Simulation summary

We ran mBJ on calcite-type zinc carbonate and found that its calculated E_g is 6.1 eV.
When Mg₆CdO₇ (space group #166) (using the Mg₆ZnO₇ cell parameters) is calculated with HSE06, the calculated E_g is 4.4 eV.